DFT results

A-La₂O₃, Y-Al pair (Y(La)–Al(La)), q = 0
functional: r²SCAN
Bader charge of one O atom 1.3 Å from the defect center: -1.50 e
Bader charge of one O atom 1.5 Å from the defect center: -1.53 e
mean Bader charge per atom for 2 O atoms lying 2.8 Å from the defect center: -1.39 e
mean Bader charge per atom for 2 O atoms lying 2.9 Å from the defect center: -1.53 e
Bader charge of one O atom 3.2 Å from the defect center: -1.45 e
Bader charge of one La atom 3.2 Å from the defect center: 2.09 e

monoclinic ZrO₂, vacancy-Ca pair (Va(O)–Ca(Zr)), charge 0, on the O site with 3 Zr at 2.05 to 2.16 Å, atom: O with 2 Zr at 1.98 to 2.08 Å and 1 Ca at 2.20 Å, 2.2 Å from the defect
functional: r²SCAN
QTAIM atomic charge of O in the ground state: -1.30 e
change in O Bader charge relative to the perfect crystal: 0.00 e

(101) surface of α-cristobalite SiO₂ with a single-silanol density of 4.9 nm⁻², surface O atom (bonded to H and Si, and to V of the adsorbate; donating an H bond to O; 0.1 Å below the adsorbate-free surface's top heavy atom) beside the adsorbed product of the step O-H* + VCl4 → O-VCl3* + HCl, coverage = 0.61/nm2
functional: r2SCAN on r2SCAN+rVV10 geometries
remark: the product may have lower forms
atoms-in-molecules (AIM) charge on O in the ground state: -1.46 e
q_Bader(O) with the core hole (hole charge included): -0.95 e

fluorinated monoclinic HfO2(-111), with 18.3 F per nm², O atom (bonded to C, and to Hf of the surface) of intact adsorbed W(CO)6, coverage 0.76 per nm²
functional: r2SCAN on r2SCAN+rVV10 geometries
remark: the surface is metastable, as it has a lower form; a bond of the surface opens
atoms-in-molecules (AIM) charge on O in the ground state: -1.22 e
q_Bader(O) with the core hole (hole charge included): -0.75 e
increase in the adsorbate's Bader electron population with the core hole (an overestimate of the charge transfer): 0.08